DFT results

Calculations on S on O's site in amorphous InGaZnO4 (mean over sites) with HSE06 (remark: this method missed its lab check; a learned potential made the glass; only 2 of 6 sites gave a value) yield a vertical transition level (0 → +1) relative to the valence band maximum of 0.08 eV and an energy separation from the vertical 0 → +1 level up to the conduction band edge of 2.70 eV.